DFT results

With PBEsol, we obtain for MgCNi3 (Pm-3m) (-2.4% biaxial strain in the (001) plane, other dimensions held) a mean distance to the nearest neighbour of 2.003 Å, a shortest distance from Ni to its first shell of neighbours of 1.842 Å and a longest distance from Ni to its first shell of neighbours of 1.887 Å. With PBE, we obtain for L12 LaPb3 (Pm-3m) a density of states within about 0.2 eV of the Fermi level of 0.697 states/eV per atom, a shear modulus (Hill average) of 19.36 GPa, a Young's modulus (Hill average) of 51.08 GPa, an elastic constant C11 of 64.04 GPa, an elastic constant C12 of 38.61 GPa and an elastic constant C44 of 25.66 GPa. With PW91, we obtain for monoclinic Hf2 O8 Si1 Sn1 (Pm) (remark: doubtful: it includes the strain energy of another functional's geometry) an energy of formation of -2.72 eV/atom. Calculations on tetragonal C2 Cr1 Ta1 (P4/mmm) with PET-OMat-S (machine-learned potential) (remark: without LO-TO splitting) yield a top optical phonon of 643 cm-1. With AM05, we obtain for tetragonal As1 Cu1 Se2 (P-4m2) (remark: doubtful: it relaxed to a cell whose proportions differ from the given one's by over 8%) a density of states within about 0.2 eV of the Fermi level of 0.217 states/eV per atom, a mean Fermi velocity of 3.036 10⁵ m/s and an energy relative to the R3m structure of 0.20 meV/atom. With PBE0@PBE, we obtain for a free-standing 2D crystal of I1 Tl1 (in-plane εxx = εyy = +4.5%) a calculated band gap of 4.41 eV. Calculations on HfTiO4 (P-4m2) with r²SCAN yield a lattice constant a of 3.476 Å, a lattice constant c of 5.160 Å, a density of 7.732 g/cm³, a mean distance to the nearest neighbour of 1.976 Å, a shortest distance from Ti to its first shell of neighbours of 1.953 Å and a longest distance from Ti to its first shell of neighbours of 1.953 Å. In experiments on HfTiO4 (Pbcn), the density is 7.21 g/cm³. With PBEsol, we obtain for rhombohedral Co3 Ge2 S2 (R-3m) (+1.2% uniaxial strain parallel to [0001]) a density of states within about 0.2 eV of the Fermi level of 0.661 states/eV per atom, a spin polarisation near the Fermi level of 7.60 %, a largest spin moment on one atom of 0.077 μB, an energy relative to the unstrained cell of 1.315 meV/atom and a uniaxial stress, positive in tension of 2.387 GPa. With rev-vdW-DF2, we obtain for monoclinic ordered W0.25Mo0.75O3 (Pm) (+1.5% (001) biaxial strain, out-of-plane dimension fixed) a mean electron mass of 1.08 m_e. Calculations on hexagonal Al9 Hg1 Mn1 Mo1 (P-6m2) with PBE yield a volume of 17.0 Å³/atom. With vdW-DF-cx, we obtain for SnO (Cmce) (started as Cmce) a calculated band gap of 1.35 eV. Experimentally, SnO (P4/nmm) has a band gap of 0.7 eV (indirect, optical absorption). With PBE+D3(BJ), we obtain for rhombohedral Br1 Mg1 N1 Zn1 (R3m) (pressure: 0.5 GPa) a calculated smallest direct gap of 1.293 eV. Calculations on LiBaBi (P-6m2) with PBE+D3 yield a mean electron mass of 0.07 m_e. Calculations on rock-salt NaI (+1% (111) biaxial strain) with PBE yield a mean electron mass of 0.28 m_e. Calculations on HfZr2N3 (P-3m1) with PET-OMAD-S (machine-learned potential) yield a shear modulus (Hill average) of 141.6 GPa, a Young's modulus (Hill average) of 357.4 GPa, an elastic constant C11 of 427.4 GPa, an elastic constant C12 of 139.2 GPa, an elastic constant C13 of 185.3 GPa and an elastic constant C33 of 381.3 GPa. Calculations on monoclinic Ir2 Pt1 Ru1 Si4 (Pm) with PBEsol yield a density of states within about 0.2 eV of the Fermi level of 0.332 states/eV per atom.